Calculations on a parallel bilayer of GaS sliding from AbbA BccB to AbbA CaaC stacking (at -4% biaxial strain, sites lettered from the bottom, anions in capitals) with DFT-LDA (remark: not checked against measurements) yield a lattice constant (fixed at the lone layer's with this strain) of 3.391 Å, a change in the electrostatic potential step (vacuum above minus below) of 45.9 mV, a switchable 2D polarization (half the magnitude of the change in the vertical dipole per area) of 0.203 pC/m, a sliding barrier of 10.15 meV per unit cell, a sliding barrier per area of 1.019 meV/Å² and a peak interlayer shear stress of 265 MPa.